β-gallium oxide (No. 12), Fe–Mg complex (Fe(Ga)–Mg(Ga)), charge +1, spin 3/2, on the Ga site with 6 O at a mean 2.00 Å and the Ga site with 6 O at a mean 2.00 Å, about C1 symmetry, nucleus: Ga with 6 O at 1.92 to 2.12 Å, 3.09 Å from the atom with the most spin by DD-PBE0 on HSE06 geometries (remark: the ground state is unsure; the isotropic part lacks core polarization) => isotropic hf interaction constant a of ⁶⁹Ga 8.60 MHz, b(⁶⁹Ga) (axial hf term, A∥ = a + 2b) 1.03 MHz
wurtzite gallium nitride, Cd–Li complex (Cd(Ga)–Li(i)), charge +1, spin 1/2, about Cs symmetry, nucleus: Ga with 4 N at 1.94 to 1.95 Å, 1.95 Å from the atom with the most spin by PBEsol on HSE06 geometries (remark: the isotropic part lacks core polarization) => isotropic hf interaction constant a of ⁶⁹Ga -35.9 MHz, b(⁶⁹Ga) (axial hf term, A∥ = a + 2b) 1.52 MHz
zinc-blende gallium arsenide (No. 216), N–Se complex (N(As)–Se(As)), charge 0, spin 1/2, about Cs symmetry, nucleus: Ga with 1 N at 2.07 Å and 3 As at 2.49 to 2.50 Å, 3.29 Å from the atom with the most spin by r2SCAN on HSE06 geometries (remark: this charge is never the stable one; the cell is far too small for this state; rough, as it's sensitive to the k-mesh; the isotropic part lacks core polarization; in a test radical the isotropic part was over 25% off the all-electron value) => isotropic hf interaction constant a of ⁶⁹Ga 132 MHz, b(⁶⁹Ga) (axial hf term, A∥ = a + 2b) 4.45 MHz
zinc-blende GaP (F-43m), O on P's site next to Zn on Ga's site, charge -1, spin 1/2, about Cs symmetry, nucleus: Ga with 4 P at 2.36 to 2.37 Å, 3.94 Å from the atom with the most spin by r2SCAN on HSE06 geometries (remark: this charge is never the stable one; the isotropic part lacks core polarization; in a test radical the isotropic part was over 25% off the all-electron value) => isotropic hf interaction constant a of ⁶⁹Ga 111 MHz, b(⁶⁹Ga) (axial hf term, A∥ = a + 2b) 5.23 MHz